DFT results

With DFT-HSE06, we obtain for Ba2Au2Sn [Immm] a calculated bandgap energy of 0.00 eV. Calculations on substitutional selenium on the antimony site in famatinite Cu$_3$SbS$_4$ [I$\bar{4}$2m, no. 121] (1 out of 4) with DFT-HSE06 (remark: doubtful: it includes the strain energy of another functional's geometry) yield a substitution energy of 2.50 eV. Calculations on Zr$_2$PdAl$_2$(100) [P4/mbm, no. 127] (12.9-Å-thick slab) with DFT-r2SCAN yield a surface energy σ of 1.95 J/m². Calculations on RhCo(10$\bar{1}$0) [P$\bar{3}$m1, no. 164] (4.5-Å-thick slab) with DFT-PBEsol yield an avg. NN distance r$_{NN}$ of 2.423 Å, a film thickness (nucleus to nucleus) of 3.376 Å and a closest atom–atom distance of 2.358 Å. With DFT-HSE06, we obtain for La6IrTe2 [P-62m] a near-Fermi-level density of states (DOS, window half-width ≈ 0.4 eV) of 0.779 states/eV per atom, a modulus of rigidity (Hill average) of 27.33 GPa, a Young's modulus (Voigt–Reuss–Hill average) of 69.76 GPa, an elastic tensor component C$_{11}$ of 83.74 GPa, an elastic tensor component C$_{12}$ of 41.29 GPa and an elastic tensor component C$_{13}$ of 31.12 GPa. Calculations on Pd$_2$B(010) [Pnnm, no. 58] (5.1-Å-thick slab) with HSEsol yield a calculated bandgap energy of 0.00 eV. With MS-B86bl, we obtain for a neutral missing vanadium atom in V$_2$AlN [P6$_3$/mmc, no. 194] (vs. pure elements, 32 atoms/cell) (remark: doubtful: it includes the strain energy of another functional's geometry) a defect formation enthalpy ΔH$_f$ of 1.74 eV. Calculations on a neutral cadmium self-interstitial in Cd$_2$BiAsO$_6$ [Cmc2$_1$, no. 36] (vs. pure elements, 40 atoms/cell) with r²SCAN+SOC (remark: doubtful: it includes the strain energy of another functional's geometry) yield a defect formation enthalpy ΔH$_f$ of 3.00 eV.